Computed values

| Compound | System | Functional | Remark | Minimum log10 ratio of the uptake rate on W(110) to that on SiO2 at 150 °C | Upper bound on log10 of the uptake-rate ratio, W(110) to SiO2, at 150 °C |
|---|---|---|---|---|---|
| W(110) (clean) vs. a-SiO2 (4.1 OH nm⁻²) | initial uptake of bis(acetylacetonato)dicarbonylruthenium with no inhibitor, precursor at 10 Pa | transition-state theory on r2SCAN+rVV10 (no better than guessing on published processes) | this method missed its lab check on sticking probabilities; first steps on ideal surfaces, not a film's selectivity; one patch of a glass that a learned potential made; the limits are for a further step that takes 1 s or no time; the slab has a lower form; this approach missed its lab check on selectivity; uptake on SiO2 is rough; uptake on W(110) may be too high | 5.9 | 11.0 |